Calculated properties

According to r²SCAN+SOC, Heusler ScPd2Sn (space group Fm-3m) has a density of states within about 0.2 eV of the Fermi level of 0.441 states/eV per atom and a mean Fermi velocity of 5.271 10⁵ m/s.

According to rVV10, ZrPt2S2Se4 (space group P3m1) (+4.5% shear strain between [11-20] and [1-100]) has a density of states within about 0.2 eV of the Fermi level of 0.144 states/eV per atom, an energy relative to the unstrained cell of 7.002 meV/atom and a shear stress of 2.240 GPa.

According to TPSS, tantalum niobium molybdenum carbide (TaNbMo2C2) (space group P3m1, no. 156) has a density of states within about 0.2 eV of the Fermi level of 0.365 states/eV per atom.

At the r²SCAN+SOC level, ScPdAuSn (space group F-43m) (on the lattice of ScPdCuSn) shows a density of states within about 0.2 eV of the Fermi level of 0.360 states/eV per atom and a mean Fermi velocity of 6.512 10⁵ m/s.

At the LDA level, Y3AgZn2 intermetallic (space group P-3m1, no. 164) shows a density of states within about 0.2 eV of the Fermi level of 1.068 states/eV per atom.

At the PBEsol level, Ba4GeP (space group P4/mmm, no. 123) (+5.4% shear strain between [110] and [001]) shows a density of states within about 0.2 eV of the Fermi level of 0.735 states/eV per atom, an energy relative to the unstrained cell of 1.953 meV/atom and a shear stress of 0.321 GPa.

According to optB86b-vdW, Y3NiLi2Al3 intermetallic (space group P-62m, no. 189) (on the lattice of Y3NiZn2Al3) has a density of states within about 0.2 eV of the Fermi level of 0.953 states/eV per atom.

According to vdW-DF-cx, CrNi5 intermetallic (space group Cmmm, no. 65) has a density of states within about 0.2 eV of the Fermi level of 1.496 states/eV per atom, a spin polarisation near the Fermi level of 21.11 % and a largest spin moment on one atom of 1.255 μB.

At the PBEsol level, PtRu3 intermetallic (space group Pm-3m, no. 221) shows a density of states within about 0.2 eV of the Fermi level of 0.992 states/eV per atom and a mean Fermi velocity of 6.140 10⁵ m/s.

According to r²SCAN, titanium zinc carbide (Ti6Zn2C) (space group P4/mmm, no. 123) has a density of states within about 0.2 eV of the Fermi level of 0.792 states/eV per atom.

According to HSE06, LaPd4Zn intermetallic (space group Cmmm, no. 65) (-4.5% biaxial strain in the (100) plane, other dimensions held) has a density of states within about 0.2 eV of the Fermi level of 0.255 states/eV per atom, an energy relative to the unstrained cell of 75.82 meV/atom and a mean in-plane stress, positive in tension of -16.77 GPa.

At the r²SCAN+rVV10 level, Ra2YMoO6 (space group Fm-3m) (-1.5% biaxial strain in the (001) plane) shows a density of states within about 0.2 eV of the Fermi level of 0.368 states/eV per atom, an energy relative to the unstrained cell of 7.252 meV/atom and a mean in-plane stress, positive in tension of -5.329 GPa.

According to SCAN+rVV10, IrRh3 intermetallic (space group P4/mmm, no. 123) has a density of states within about 0.2 eV of the Fermi level of 1.101 states/eV per atom and a mean Fermi velocity of 5.177 10⁵ m/s.

At the HSE06 level, Ir2CuAl (space group P4mm) shows a density of states within about 0.2 eV of the Fermi level of 0.483 states/eV per atom and a mean Fermi velocity of 4.803 10⁵ m/s.

At the PBEsol level, MoPdNi2Ge2 (space group P4mm) shows a density of states within about 0.2 eV of the Fermi level of 0.846 states/eV per atom.

At the r²SCAN+SOC level, Ti4ZrRh intermetallic (space group P4/mmm, no. 123) shows a density of states within about 0.2 eV of the Fermi level of 0.883 states/eV per atom.

At the TASK level, lead molybdenum fluoride (PbMoF6) (space group R-3, no. 148) shows a density of states within about 0.2 eV of the Fermi level of 0.987 states/eV per atom, a spin polarisation near the Fermi level of 100 % and a largest spin moment on one atom of 1.862 μB.

At the r²SCAN+SOC level, Nb2TiSiC4 (space group P3m1, no. 156) shows a density of states within about 0.2 eV of the Fermi level of 0.442 states/eV per atom.

According to LDA, 1T-VS2 (space group P-3m1) (+2.4% uniaxial strain along [11-20], other dimensions held) has a density of states within about 0.2 eV of the Fermi level of 0.704 states/eV per atom, a mean Fermi velocity of 3.309 10⁵ m/s, a largest spin moment on one atom of 0.000 μB and a spin polarisation near the Fermi level of 3.76 %.

At the HSE06 level, tin silicide (Sn9Si) (space group R3m, no. 160) (+2% biaxial strain in the (0001) plane) shows a density of states within about 0.2 eV of the Fermi level of 0.042 states/eV per atom, an energy relative to the unstrained cell of 8.415 meV/atom and a mean in-plane stress, positive in tension of 1.944 GPa.

According to PBEsol, In2Al intermetallic (space group P4/mmm, no. 123) has a density of states within about 0.2 eV of the Fermi level of 0.437 states/eV per atom, a Drude plasma energy (mean over directions) of 9.302 eV, a Drude plasma energy (in the basal plane) of 9.159 eV, a Drude plasma energy (along c) of 9.582 eV, a resistivity times mean free path, ρλ (mean over directions) of 7.894 10⁻¹⁶ Ω m² and a resistivity times mean free path, ρλ (in the basal plane) of 8.117 10⁻¹⁶ Ω m².

At the r²SCAN level, Nb3Pb intermetallic (space group Cmcm, no. 63) shows a density of states within about 0.2 eV of the Fermi level of 0.758 states/eV per atom.

At the PBEsol level, PtCuIn4 intermetallic (space group I422, no. 97) (remark: doubtful) shows a density of states within about 0.2 eV of the Fermi level of 0.371 states/eV per atom.

At the PBEsol level, Zr5C2N3 (space group P-6m2) shows a density of states within about 0.2 eV of the Fermi level of 0.508 states/eV per atom.

At the rev-vdW-DF2 level, 1T-palladium ditelluride (+1% uniaxial strain along [11-20]) shows a density of states within about 0.2 eV of the Fermi level of 0.512 states/eV per atom, a mean Fermi velocity of 6.244 10⁵ m/s, an energy relative to the unstrained cell of 0.607 meV/atom and a uniaxial stress, positive in tension of 0.752 GPa.

According to r²SCAN, K6Hg3O (space group C2/m) (at 1 GPa) has a density of states within about 0.2 eV of the Fermi level of 0.557 states/eV per atom.

According to HSE12, TiMoZn4 intermetallic (space group F-43m, no. 216) has a density of states within about 0.2 eV of the Fermi level of 0.346 states/eV per atom.

According to vdW-DF3-opt2, Ti3S2Te4 (space group P3m1, no. 156) has a density of states within about 0.2 eV of the Fermi level of 0.483 states/eV per atom.

According to BEEF-vdW, Ti3Pt4 intermetallic (space group I4/mmm, no. 139) (+1.6% uniaxial strain along [100], other dimensions held) has a density of states within about 0.2 eV of the Fermi level of 0.859 states/eV per atom, an energy relative to the unstrained cell of 2.193 meV/atom and a uniaxial stress, positive in tension of 3.060 GPa.

According to r²SCAN+D3(BJ), Sn3Ge2Pb (space group I-4m2) has a density of states within about 0.2 eV of the Fermi level of 0.080 states/eV per atom.

At the HSE06 level, In2NP (space group R3m, no. 160) shows a density of states within about 0.2 eV of the Fermi level of 0.058 states/eV per atom.

At the HSE06 level, Mn3Co4Ge (space group I4/mmm) (-0.8% biaxial strain in the (100) plane) shows a density of states within about 0.2 eV of the Fermi level of 0.343 states/eV per atom, a spin polarisation near the Fermi level of -21.23 % and a largest spin moment on one atom of 3.827 μB.